DFT results

Crystal; Space group; Case; Theory; Calculated bandgap [eV]
ordered CdS₀.₅Se₀.₅(112̄0) surface; R3m; 4.2 Å film; GGA-PBEsol; 2.0
B2NAs; C2/m; (010) surface, 5.2 Å film; r2SCAN+rVV10; 0.4